formula & symmetry & method & theoretical electronic band gap [eV] \\
\hline
TlSnCl3 (thallium trichlorostannate) & Cc, No. 9 & hybrid DFT (HSE06) & 3.05 \\